| formula | space group | theory | DOS within ~0.2 eV of E$_F$ [states/eV per atom] |
|---|---|---|---|
| HfNbO₄ | I4̄m2, No. 119 | HSE06 | 0.414 |